Calculated properties

CsMgSb (P4/nmm) | DFT (PBEsol) | orientationally averaged effective hole mass (harmonic average): 0.490 m_0 | Voigt–Reuss–Hill shear modulus: 12.65 GPa | Hill Young's modulus EH: 31.33 GPa | elastic stiffness c11: 47.73 GPa | elastic stiffness c12: 6.48 GPa
tetragonal K5AuO2Te (P4/mmm) | TASK (remark: doubtful) | orientationally averaged effective hole mass (harmonic average): 2.797 m_0
rhombohedral CaAgSeI (R-3m) | vdW-DF3-opt1 | orientationally averaged effective hole mass (harmonic average): 0.839 m_0
MgBe2ZnS4 (P-42m) | PBEsol+U | orientationally averaged effective hole mass (harmonic average): 0.530 m_0 | Voigt–Reuss–Hill shear modulus: 37.65 GPa | Hill Young's modulus EH: 97.76 GPa | elastic stiffness c11: 110.8 GPa | elastic stiffness c12: 63.00 GPa | elastic stiffness c13: 63.66 GPa
orthorhombic Cs3KH4 (Cmmm) | OFR2 (remark: doubtful) | orientationally averaged effective hole mass (harmonic average): 0.739 m_0
tetragonal NbSbO5 (P4/n) | DFT (PBEsol) | orientationally averaged effective hole mass (harmonic average): 3.367 m_0 | Voigt–Reuss–Hill shear modulus: 38.30 GPa | Hill Young's modulus EH: 91.54 GPa | elastic stiffness c11: 94.40 GPa | elastic stiffness c12: 8.55 GPa
triclinic CaLaZnNbO6 (P1) | DFT (PBEsol) (remark: doubtful) | orientationally averaged effective hole mass (harmonic average): 0.713 m_0
trigonal Mg2Al2S3Te2 (P-3m1) | optB86b-vdW | orientationally averaged effective hole mass (harmonic average): 0.346 m_0 | Voigt–Reuss–Hill shear modulus: 21.09 GPa | Hill Young's modulus EH: 52.87 GPa | elastic stiffness c11: 87.85 GPa | elastic stiffness c12: 29.34 GPa
tetragonal Cs2AlF5 (P4/mmm) | r2SCAN meta-GGA | orientationally averaged effective hole mass (harmonic average): 4.334 m_0
monoclinic Cd4MgBeS2Se4 (Cm) | r2SCAN+rVV10 | orientationally averaged effective hole mass (harmonic average): 0.386 m_0 | mixing enthalpy with respect to P3m1 Cd2BeSSe2 and P3m1 Cd2MgSSe2: -0.971 meV atom⁻¹
tetragonal K2MgSiS4 (I-42m) | TASK | orientationally averaged effective hole mass (harmonic average): 1.574 m_0
monoclinic NaSbSe3 (C2/m) | r2SCAN meta-GGA | orientationally averaged effective hole mass (harmonic average): 0.602 m_0
rhombohedral CsTaO3 (R-3) | revTPSS | orientationally averaged effective hole mass (harmonic average): 1.597 m_0
Sc2Se2Te (Immm) | DFT (PBEsol) | orientationally averaged effective hole mass (harmonic average): 0.212 m_0 | Voigt–Reuss–Hill shear modulus: 30.08 GPa | Hill Young's modulus EH: 73.95 GPa | Voigt-Reuss-Hill Poisson ratio ν_VRH: 0.229 | polycrystalline P-wave velocity: 4.206 km/s
Sc2SSe2 (Immm) | TASK | orientationally averaged effective hole mass (harmonic average): 0.373 m_0
tetragonal Mg2AgAlTe4 (I-42m) | MVS | orientationally averaged effective hole mass (harmonic average): 0.642 m_0